Computed values

Pb4SSe2Te (space group P4/mmm), under biaxial strain of +1% in the (001) plane, other dimensions fixed / GFN1-xTB (tight binding) / lowest ω_opt(Γ) (< 0 if imaginary): -162.4 1/cm
Ca2NiPt3 (space group R-3m) / PBEsol / lowest ω_opt(Γ) (< 0 if imaginary): 76.73 1/cm
Ti6PtIn (space group Pm-3) / PET-MAD-S 1.6 (machine-learned potential) / lowest ω_opt(Γ) (< 0 if imaginary): 105.9 1/cm
Hf4AlC2Se (space group P-6m2) / PBEsol / lowest ω_opt(Γ) (< 0 if imaginary): 65.09 1/cm / phonon contribution to the basal-plane electrical resistivity at 300 K: 13.35 μΩ-cm / phonon-limited resistivity along the c axis at 300 K: 32.01 μΩ-cm / λ_e-ph: 0.145 / mean free path l_e of conduction electrons at 300 K: 19.35 nm
Zn2SnGeP4 (space group I-4), applied [100]–[001] shear of +1.2% / PBEsol / lowest ω_opt(Γ) (< 0 if imaginary): 85.64 1/cm
rhombohedral trinickel carbide, biaxially strained by +2% in the (10-10) plane / PBEsol / lowest ω_opt(Γ) (< 0 if imaginary): 128.6 1/cm
Hf2MnFeRu4 (space group I4/mmm), lattice parameters set to Ta2MnFeRu4 values / r2SCAN / lowest ω_opt(Γ) (< 0 if imaginary): 97.06 1/cm
Na2PbI4 (space group Cmmm) / PET-OMat-S (machine-learned potential) / lowest ω_opt(Γ) (< 0 if imaginary): 32.41 1/cm
MgGeO2 (space group P63mc) / r2SCAN+rVV10 (remark: doubtful) / lowest ω_opt(Γ) (< 0 if imaginary): 23.94 1/cm
Cs2RbTlPd2S4 (space group Cm), +1.12% shear strain between [001] and [010] / PBEsol / lowest ω_opt(Γ) (< 0 if imaginary): 32.94 1/cm
LaCuSe2 (space group R-3m) / rev-vdW-DF2 (remark: doubtful: the pseudopotential, basis or grid may have caused an error) / lowest ω_opt(Γ) (< 0 if imaginary): -50.62 1/cm
RuBiSe (space group P2_1/c) / PET-OMat-S (machine-learned potential) / lowest ω_opt(Γ) (< 0 if imaginary): 69.20 1/cm / Tr(κ_L)/3 at 300 K: 9.297 W m⁻¹ K⁻¹ / direction-averaged lattice contribution to the thermal conductivity at 300 K with every element isotopically pure: 9.450 W m⁻¹ K⁻¹